Calculated properties

binary-encounter-Bethe (BEB) theory on G0W0 levels//ωB97X-D3(BJ) gives gaseous Al(O)H (name: hydridooxoaluminium) (remark: this method missed its lab check) a σ_max (total electron-impact ionization) of 5.72 Å². BEEF-vdW on rev-vdW-DF2 geometries predicts that an ordered monolayer of the silanetriol C6H8O3Si (O-H* + R-Si(OH)3 → O-Si(OH)2R* + H2O, R = phenyl) on OH-terminated 4H-SiC(0001), one OH per outermost Si atom (coverage 3.49 molecules nm⁻², 2 per surface cell) (remark: this kind of calculation missed its lab check; on the hexagonally stacked one of this polytype's two terraces; such changes were mostly too negative; the silanes aren't cross-linked; the uncoated slab has two close forms, which differ in work function) has a work function change upon coating (vacuum level shift, no band bending) of -0.07 eV. HSE06 on r2SCAN geometries predicts that a Ga atom (bonded to 4 O; 3.57 Å from the defect) at an O vacancy with one H 2.5 Å away (charge -1; as H on metal; the missing O was bonded to 2 In, 1 Ga and 1 Zn; the metals nearest to the vacant site are In at 1.8 Å, In at 1.9 Å, In at 2.7 Å, In at 3.3 Å and Ga at 3.6 Å) in amorphous In-Ga-Zn oxide (In:Ga:Zn = 5:1:3) (remark: such values missed their lab check; a learned potential made the glass; it may ionize in a larger cell; metals trap two of the electrons, and in HSE06 such forms are almost never as stable as charge +1) has a ⁷¹Ga quadrupole coupling constant (C_Q) of 14.4 MHz. r2SCAN+rVV10 predicts that the band of the skeletal bend at N bonded to two C and Mo (mixed with the skeletal bend at Mo bonded to three N and Si; Mo-N stretch of N bonded to two C and Mo; one mode per cell) at the reacting site after the step Si-H* + Mo(NtBu)2(NMe2)2 → Si-Mo(NtBu)2(NMe2)* + HNMe2 on hydrogen-terminated silicon (100)-(2×1) with one hydrogen atom at each end of every dimer (simulation cell of 1.2 nm²) (remark: not checked against measurements; the product may have lower forms; less sure, as it couples to atoms that were held) has an infrared intensity per cell for polarization perpendicular to the surface of 0.0 km/mol. r²SCAN predicts that the Al-Cl complex formed by replacing two Mo atoms with one Al and one Cl in cubic Mo [Im-3m] (108-site cell, d = 5.13 Å (sites 5.23 Å apart), no host neighbours in common) has a shortest chlorine-molybdenum distance of 2.49 Å and a displacement of Cl from the ideal lattice site of 0.41 Å. harmonic transition-state theory on r2SCAN+rVV10//rev-vdW-DF2 gives cyclo[C(CH2CH3)CH2CH2CH2CH]* → cyclo[C(CH2CH3)CH2CH2CHCH]* + H* on Rh(100) (remark: the same calculation in rev-vdW-DF2 missed its lab check on barriers) a 200 °C forward rate constant, log10(k/s⁻¹) of 11.2, a 300 °C forward rate constant, log10(k/s⁻¹) of 11.6, a 400 °C forward rate constant, log10(k/s⁻¹) of 11.8, a log₁₀(k_−1/s⁻¹), reverse step, per site with θ = 1 for each reacting adsorbate, T = 300 °C of 6.2 and a log10 of the reactive sticking coefficient at 300 °C of 0.0. PBEsol predicts that the band of the skeletal bend at SiH bonded to two N and O (mixed with the skeletal bend at N bonded to two C, Hf and Si; one mode per cell) at the reacting site after the step Hf-O-H* + SiH(NMe2)3 → Hf-O-SiH(NMe2)2* + HNMe2 (earlier: HfCl4 binds at O-H and loses Cl as HCl, then H2O replaces the grafted group's Cl with OH, releasing HCl (three times)) on (101) surface of α-cristobalite SiO2 with 4.9 Q³ silanols/nm² (simulation cell of 1.6 nm²) (remark: not checked against measurements; the product may have lower forms; rough, from few k-points) has a total in-plane IR intensity per cell (both components added) of 5.8 km/mol. HSE06 ΔSCF on r2SCAN geometries predicts that an O atom (of a hydroxyl; neighbours In at 2.16 Å (which has 6 O), In at 2.22 Å (5 O); H at 0.978 Å; 0.98 Å from the defect) at interstitial H (charge -1; as a hydroxyl; nearest metals Zn at 2.5 Å, In at 2.6 Å, In at 2.8 Å, Zn at 2.8 Å and In at 3.5 Å) in amorphous ternary oxide containing indium and zinc in a mole ratio of 1 to 1 (remark: a learned potential made the glass; it may ionize in a larger cell; metals trap two of the electrons, and in HSE06 such forms are almost never as stable as charge +1; includes a lasting rearrangement of the glass; without the cell's charged background, about 0.2 eV higher per unit of positive charge) has an O 1s binding energy relative to the average for oxygen in the defect-free film of 1.15 eV. PBEsol at r2SCAN's lattice gives a pair made of a vacancy on the Si sublattice and a P-on-Si substitution in zircon-type ZrSiO4 (charge -3, Cs symmetry, local vibrational mode: the only one) (remark: its lab check passed, but had no case like this; may lie within the host's longitudinal optical band) a harmonic frequency of 1114 1/cm. HSE06 ΔSCF on r2SCAN geometries predicts that the nearest metal to an H on metal at an O vacancy holding one H (charge +1) in amorphous ternary oxide containing gallium and zinc in a mole ratio of 1 to 2 (remark: not checked against measurements; a learned potential made the glass; without the cell's charged background, about 0.2 eV higher per unit of positive charge; some sites include a lasting rearrangement of the glass) has a lower end of the range of Zn 2p binding-energy shifts ΔEb at 5 Zn sites (zero at the Zn mean of the film without defects) of -0.04 eV and a shift in Zn 2p core-electron binding energy (ΔCEBE) from the Zn average of the film without defects, maximum of 5 zinc sites of 0.55 eV. optB88-vdW//rev-vdW-DF2 predicts that the reaction Ru(acac)2(CO)2* + O* → Ru(CH3C(O)CHC(CH2)O)(acac)(CO)2* + OH* on Ru(10-11) (acac: acetylacetonate) (remark: the same calculation in rev-vdW-DF2 missed its lab check) has an activation energy relative to the separately adsorbed reactants of 1.12 eV. r²SCAN gives an O atom (bonded to 1 In and 3 Zn; 3.66 Å from the defect) at interstitial H (charge -1; as a hydroxyl; nearest metals Zn at 2.5 Å, Ga at 2.7 Å, Zn at 2.7 Å, In at 2.9 Å and In at 2.9 Å) in amorphous multicomponent oxide with In, Ga and Zn cations in a mole ratio of 2:1:3 (remark: not checked against measurements; a learned potential made the glass; it may ionize in a larger cell; metals trap two of the electrons, and in HSE06 such forms are almost never as stable as charge +1; includes a lasting rearrangement of the glass; without the cell's charged background, about 0.2 eV higher per unit of positive charge; with the core hole its sign may differ) an O 1s XPS binding energy shift (initial-state approximation) referenced to the mean of all O sites in the defect-free film of -0.16 eV and an O 1s BE shift (initial state only, same atom, defective minus pristine) of 0.29 eV. B3LYP-D4/C-PCM gives OH⁻-induced Si–Si cleavage of SiF3-SiH2F in water (cluster model for Si) (microsolvated by 3 extra waters, 1 mol/L etchant, associative route) (remark: this method missed its lab check) a G(top) − G(bottom) at 25 °C for the two points that set the ωB97M-V barrier of 87.5 kJ/mol. HSE06 gives a vanadium-on-Pb substitution in rhombohedral Pb2ZrTiO6 [R3m] (site 3a, first coordination shell 9 × O, average site–O distance 2.77 Å) (remark: a charge may not be stable; a further charge may be stable; this method missed its lab check) a highest stable charge q of 3 e and a lowest stable charge state of -3 e. HSE06 gives a Cu-on-Y substitution in cubic Y2O3 [Ia-3] (Y site type: 6 × O at mean 2.28 Å, spin polarization 2 μB at q = 0 and 1 μB at q = -1, metastable minimum used for q = -1) (remark: the host also self-traps holes; such barriers missed their lab check, and real ones can be far lower) a ΔEb for hole capture, q = -1 (classical, from potential energy curves along the configuration coordinate) of 0.07 eV and a Marcus barrier height for hole trapping at the defect with charge -1 of 0.03 eV. HSE06 on r2SCAN geometries predicts that Sn-doped cubic SrTiO3 (Pm-3m) with 12.5% of the Ti sites substituted (2.1×10²¹ cm⁻³) (regularly spaced neutral dopants, constrained to the pristine r2SCAN cell, no SO coupling) (remark: not checked against measurements; forms that distort the whole host were lower) has a doping-induced valence band edge shift (aligned at the host cores) of -0.063 eV, a remaining spectral weight at the top of the valence band of 100 %, a Sn contribution to the valence band maximum of 0.0 %, a ΔE_CBM (doped minus undoped, host cores aligned) of 0.079 eV, a spectral weight PKm(k) of the conduction band edge state of 61 % and a tin character of the conduction band edge of 0.0 %. r2SCAN on HSE06 geometries predicts that a Pb-on-Hf substitution in monoclinic HfO2 [P2_1/c] (charge +1, spin 1/2, about C1 symmetry, nucleus: O with 3 Hf at 2.04 to 2.16 Å, 2.72 Å from the atom with the most spin) (remark: in a test radical the isotropic part was over 25% off the all-electron value) has an isotropic hyperfine parameter a for ¹⁷O of -16.3 MHz and an A_dip(¹⁷O) (A∥ = A_iso + 2A_dip) of -16.0 MHz. rev-vdW-DF2 predicts that SiI2CH3 on the Sc/Si-terminated ScSi(010) surface (c < a < b setting) (remark: some starts fell apart, so it may be short-lived) has a total net Bader charge summed over the adsorbate atoms of -0.99 e, a work function change upon adsorption at one adsorbate per 1.16 nm² of 0.54 eV and an ω_max of the adsorbate (harmonic) of 3031 1/cm. optB88-vdW//rev-vdW-DF2 predicts that the reaction Pt(CH3)3(Cp)* → Pt(CH3)3* + (Cp)* on Si-terminated PtSi(011) (axes b < a < c) precovered with 15.8 Si per nm² (1.58 nm² cell) (remark: the same calculation in rev-vdW-DF2 missed its lab check on clean surfaces' barriers; the search may have missed a lower arrangement of the layer; DFT didn't follow the whole path) has an activation energy from the adsorbed reactant of 0.36 eV and a transition-state energy referenced to the vapor-phase reactant of -0.42 eV. HSE06 gives a pair made of a W-on-Hf substitution and a La-on-Zr substitution in HfZrO4 [Pc] (atomically ordered alloy, global-minimum geometry for each charge state q) (remark: not checked against measurements) a trap level Et − Ev (+/0) of 3.20 eV, a shift per unit pressure of the (+1/0) defect level measured from the valence band edge, ET − EV of -5 meV/GPa and a pressure coefficient of EC − ε(+1/0) of 16 meV/GPa. RPBE + harmonic transition-state theory on rescaled r2SCAN geometries and vibrations predicts that one chlorine atom introduced into the amorphous Mo2C structure (mean of per-cell values, not corrected for tunneling) (remark: not checked against measurements; a site's energy may be too low, if the glass itself settled; a most stable site has a host atom moved to another place, and a lower one may have been missed; an unconverged hop may be higher; the glass itself settled at a site, which makes this unsure; mostly host atoms move at a saddle, so the prefactor is poor; for H in metallic glasses such barriers are mostly above the measured ones; a learned potential made the glass; may be off by several orders of magnitude) has a lg(D/(m²·s⁻¹)) at 25 °C of -60.9, a lg(D/(m²·s⁻¹)) at 100 °C of -50.0 and a lg(D/(m²·s⁻¹)) at 400 °C of -30.8. PBEsol on r2SCAN geometries predicts that La impurity in cubic Cu [Fm-3m] (remark: the same calculation in r2SCAN missed its lab check on differences between solutes) has an equilibrium activation energy for diffusion by the vacancy mechanism, relative to its most stable site of 1.22 eV. r2SCAN on HSE06 geometries gives Ge on Al's site next to Si on Al's site in wurtzite AlN [P63mc] (charge +1, spin 1/2, about Cs symmetry, nucleus: N with 3 Al at 1.87 to 1.91 Å and 1 Ge at 1.96 Å, 1.96 Å from the atom with the most spin) (remark: this charge is never the stable one) a CQ(¹⁴N) of 1.51 MHz and a site spin magnetisation (Voronoi-cell integration) of 0.145 electrons. r²SCAN predicts that an O atom (bonded to 1 In and 2 Ga; 2.78 Å from the defect) at an O vacancy (charge 0; the missing O was bonded to 1 In and 3 Ga; nearest metals Ga at 1.6 Å, Ga at 1.7 Å, Ga at 2.3 Å, In at 2.7 Å and Ga at 3.2 Å) in amorphous In-Ga oxide (In:Ga = 1:2) (remark: not checked against measurements; a learned potential made the glass; with the core hole its sign may differ) has an O 1s XPS binding energy shift (initial-state approximation) referenced to the mean of all O sites in the defect-free film of 0.37 eV and an O 1s BE shift (initial state only, same atom, defective minus pristine) of 0.22 eV.